Simulation summary

* TaWSe2Te2 (space group P3m1), neutral Ta vacancy (next to 6 Se), 36-atom cell: HSE06 (remark: doubtful: the cells may differ in a second way, such as a distortion that only some of them made, so their differences needn't come from the stated change) density of states within about 0.4 eV of the Fermi level 0.305 states/eV per atom
* TaMo3S4Se4 (space group P1): LDA density of states within about 0.4 eV of the Fermi level 0.304 states/eV per atom
* TaWMo2 (space group Imm2): HSE03 density of states within about 0.4 eV of the Fermi level 0.388 states/eV per atom
* SrAu6Ga4 (space group P-6m2), neutral Au vacancy (V_Au) (4-fold site), 33 atoms per supercell: PBEsol density of states within about 0.4 eV of the Fermi level 0.356 states/eV per atom
* ditantalum silicide (space group Pnma), Ru replacing Ta (Ru_Ta) (10-fold site), sublattice concentration 1/16: BLYP density of states within about 0.4 eV of the Fermi level 0.501 states/eV per atom
* V3MoRu12 (space group Imm2): HISS (remark: doubtful: the cells may differ in a second way, such as a distortion that only some of them made, so their differences needn't come from the stated change) density of states within about 0.4 eV of the Fermi level 0.814 states/eV per atom
* VPt5Ni6 (space group Immm), neutral vanadium-on-Pt antisite (site 2 of 3), 36 atoms per supercell: HSE06 density of states within about 0.4 eV of the Fermi level 0.705 states/eV per atom
* rock-salt zirconium nitride, Ta replacing Zr (Ta_Zr), sublattice concentration 1/27: r2SCAN density of states within about 0.4 eV of the Fermi level 0.318 states/eV per atom
* FePdNi (space group P-6m2): LDA density of states within about 0.4 eV of the Fermi level 0.874 states/eV per atom, spin polarisation near the Fermi level -55.16 %, largest spin moment on one atom 2.831 μB
* TiRuNiPt (space group Pmmm): vdW-DF2 density of states within about 0.4 eV of the Fermi level 0.925 states/eV per atom
* Nb6WCN6 (space group Cm): HSE06 density of states within about 0.4 eV of the Fermi level 0.067 states/eV per atom
* PtBiSb (space group P213): r2SCAN density of states within about 0.4 eV of the Fermi level 0.240 states/eV per atom